{"compound": "FeCoB₂(010) surface", "space_group": "Amm2, orthorhombic", "system": "5.7 Å thin film", "method": "r²SCAN+rVV10", "remark": "doubtful: it includes the strain energy of another functional's geometry", "surface energy γ [J m-2]": 3.37}